| Compound | Space group | Method | Calculated E_gap [eV] |
|---|---|---|---|
| InAg | Pmma | HSE06 hybrid DFT | 0.00 |
| Sn5S2Se3 | R-3m | DFT (PBEsol) | 0.00 |